Simulation summary

Task: estimate the r²SCAN+U result for Cr2TiO5(011) surface (Cmcm).
Answer: surface energy 1.24 J/m2

Q: What does r2SCAN meta-GGA give for ordered SrIn0.5Al1.5 (Cm)?
A: The volume is 26.2 Å³/atom.